{"compound": "diffusion of the pair of substitutional Al and a vacancy on Ti sites along the Σ3 (112)[1-10] symmetric tilt grain boundary in rock-salt TiN", "method": "RPBE", "remark": "not checked against measurements", "segregation energy from the same defect in bulk TiN (negative if bound) [eV]": -0.45}